Simulation summary

Compound, Space group, System, Method, Remark, Result
attack of an F⁻ ion on GeH(GeH3)2–H (a cluster mimicking germanium) with Ge–H bond cleavage under aqueous conditions, -, "reactants plus 3 explicit H2O, etchant conc. 1 M, direct non-adduct route", ωB97M-V/SMD//B3LYP-D4, this method missed its lab check, "electronic energy of the pre-reaction complex with respect to the separated reactants -24.7 kJ/mol; electronic energy of the transition state relative to the separated reactants (Ge-F forms, Ge-H breaks and H transfer) 123.0 kJ/mol; electronic energy of the product complex relative to the isolated reactants 16.8 kJ/mol"
isolated slab with 8 metal-atom layers built from bulk ferroelectric Pca21 Hf0.5Zr0.5O2 in the (111) orientation, -, "polar axis along c, alternating Hf and Zr planes, 4 H2O adsorbed per 45 Å² surface cell on each side", one-shot HSE06 on r2SCAN+rVV10 orbitals and geometries, the same calculation in r2SCAN+rVV10 missed its lab check; includes the effect of the field from its faces' net charge, adsorption energy per H2O relative to the bare film (negative if favorable) -0.985 eV
molybdenum phosphide (MoP), P-6m2, 1/3[11-20](0001) slip, RPBE on r2SCAN geometries, not checked against measurements, "unstable stacking-fault energy, relaxed only along the normal 2266 mJ/m²"
non-crystalline In-Ga oxide of metal composition In:Ga = 3:1, -, "O atom (bonded to 4 In; 3.26 Å from the defect) at an O vacancy (charge 0; the missing O was bonded to 3 In; nearest metals In at 1.7 Å, In at 2.0 Å, In at 2.1 Å, In at 3.7 Å and In at 3.7 Å)", LAK on r2SCAN geometries, such values missed their lab check; a learned potential made the glass; the structure isn't a minimum in HSE06; it may ionize in a larger cell, ¹⁷O C_Q 1.78 MHz